The (100) face of spinel MgRh₂O₄ was studied in r²SCAN+rVV10, where its surface energy γ equals 1.88 J/m^2.

The (101) surface of Mg2Os4Si5 [Ibam] was studied in r²SCAN (remark: perhaps lowered by a distortion), where its surface energy γ equals 0.99 J/m^2.

Within r²SCAN, the (101) surface of Mg5PdSi [P4/mmm] is found to have a surface energy γ of 0.79 J/m^2.

The (101) face of zinc diselenite [Pbcn, no. 60] was studied in r²SCAN+rVV10, where its surface energy γ equals 0.54 J/m^2.

The (001) face of MgPdAs [I4/mmm, no. 139] was studied in GGA-PBEsol, where its surface energy γ equals 0.75 J/m^2.

Within r²SCAN+rVV10, the (021) face of BaCu₂O₄ [Cmmm, no. 65] is found to have a surface energy γ of 0.52 J/m^2.

Experiment gives the (111) surface of Ge (Fd-3m) a surface energy of 1.06 J/m² ((111) face). The (111) face of germanium was studied in r²SCAN, where its surface energy γ equals 1.35 J/m^2.

Within r²SCAN, the (010) face of TbGaF₄ [Cm, no. 8] is found to have a surface energy γ of 0.34 J/m^2.

The (210) face of cubic perovskite lithium barium hydride was studied in r²SCAN, where its surface energy γ equals 0.70 J/m^2.

Within r²SCAN+rVV10, the (210) face of (ClF₂)(PF₆) [Pcca, no. 54] is found to have a surface energy γ of 0.20 J/m^2.

Within r²SCAN, the (112̄0) face of Sr₄IrO₆ [R3̄c, no. 167] is found to have a surface energy γ of 0.90 J/m^2.

The (102) face of Ba₃SrSc₂Ta₂O₁₂ [P4₂/mcm, no. 132] was studied in r²SCAN, where its surface energy γ equals 1.37 J/m^2.